PBE predicts that the InLu$_{2}$ (10$\bar{1}$2) surface [P6$_{3}$/mmc, #194] has a surface energy γ of 1.09 J m⁻².
PBE gives the (010) surface of CsNi4S4 [Cmmm] (no spin) a surface energy γ of 0.17 J m⁻².
r2SCAN predicts that the GaGeLa (101) surface [I4$_{1}$md, #109] has a surface energy γ of 1.02 J m⁻².
r2SCAN gives the IrLaSiSnZn (101) surface [P4/nmm, #129] a surface energy γ of 1.19 J m⁻².
r2SCAN predicts that the Ca$_{2}$Ge$_{4}$Mg$_{4}$Nd (001) surface [Imm2, #44] has a surface energy γ of 0.79 J m⁻².
r2SCAN predicts that the CaNaP$_{2}$Pd$_{2}$ (010) surface [Pmc2$_{1}$, #26] has a surface energy γ of 0.92 J m⁻².
r2SCAN gives the (210) surface of double perovskite Ba2MgWO6 [Fm-3m] a surface energy γ of 1.25 J m⁻².
r²SCAN+rVV10 gives the N$_{3}$Na (010) surface [C2/m, #12] a surface energy γ of 0.34 J m⁻².